TiNiIrGa [I-4m2] | r²SCAN | L* value 79 | CIELAB a* -4 | CIELAB yellow-blue coordinate b* 2 | C* value in CIELAB color space 4
HfMn2Ge2 [I4/mmm] | r²SCAN | L* value 76 | CIELAB a* -1 | CIELAB yellow-blue coordinate b* 4 | C* value in CIELAB color space 4
Ca2Pd6Zn9 [P6/mmm] | r²SCAN | L* value 84 | CIELAB a* 0.00 | CIELAB yellow-blue coordinate b* 9 | C* value in CIELAB color space 9
Zr6FeGe2 [P-62m] | r²SCAN | L* value 77 | CIELAB a* 0.00 | CIELAB yellow-blue coordinate b* 4 | C* value in CIELAB color space 4
Mg2Ag [P-62m] | r²SCAN | L* value 92 | CIELAB a* -2 | CIELAB yellow-blue coordinate b* -2 | C* value in CIELAB color space 3
Ag2MgCl5 [C2/m] | r2SCAN+rVV10 | L* value 39 | CIELAB a* -2 | CIELAB yellow-blue coordinate b* 14 | C* value in CIELAB color space 14
TiPdZn [I4mm] | r²SCAN | L* value 75 | CIELAB a* 4 | CIELAB yellow-blue coordinate b* 6 | C* value in CIELAB color space 7
RhSbTe [P2_1/c] | r²SCAN | L* value 77 | CIELAB a* 0.00 | CIELAB yellow-blue coordinate b* -2 | C* value in CIELAB color space 2
Sc6AsP5 [C2/m] | r²SCAN | L* value 70 | CIELAB a* 0.00 | CIELAB yellow-blue coordinate b* 2 | C* value in CIELAB color space 2
Mg4Ta3NbN8 [R-3m] | r²SCAN | L* value 49 | CIELAB a* 44 | CIELAB yellow-blue coordinate b* -13 | C* value in CIELAB color space 46
YAg2Al3 [P6/mmm] | r²SCAN | L* value 82 | CIELAB a* -2 | CIELAB yellow-blue coordinate b* 3 | C* value in CIELAB color space 4
La2Rh2Ga [Cmce] | r²SCAN | L* value 77 | CIELAB a* 0.00 | CIELAB yellow-blue coordinate b* 0.00 | C* value in CIELAB color space 1
CaPt2Ga2 [P4/nmm] | r²SCAN | L* value 86 | CIELAB a* -3 | CIELAB yellow-blue coordinate b* 11 | C* value in CIELAB color space 11
Sr2La4Bi3O2 [I4/mmm] | r2SCAN+rVV10 | L* value 63 | CIELAB a* -4 | CIELAB yellow-blue coordinate b* -9 | C* value in CIELAB color space 10
Ca8PdAg2 [C2/m] | r²SCAN | L* value 85 | CIELAB a* -3 | CIELAB yellow-blue coordinate b* 13 | C* value in CIELAB color space 13
CaInGaBi [Pmmm] | r2SCAN+rVV10 | L* value 88 | CIELAB a* 0.00 | CIELAB yellow-blue coordinate b* 3 | C* value in CIELAB color space 3